Simulation summary

When BaRuGa6 (space group P4/mmm) is calculated with SevenNet-0 (machine-learned potential) (remark: without LO-TO splitting), the highest zone-center phonon frequency is 188 cm-1. When CuVF₆ (space group R-3) is calculated with PET-MAD-S 1.6+D3(BJ) (machine-learned potential) (remark: without LO-TO splitting), the highest zone-center phonon frequency is 588 cm-1.